Simulation summary

BaSnO3(100) covered by MnO2(100) by r2SCAN+rVV10 with HSE06 band edges → valence band lineup (MnO2 measured from BaSnO3) 0.166 eV, conduction band lineup (MnO2 measured from BaSnO3) -0.644 eV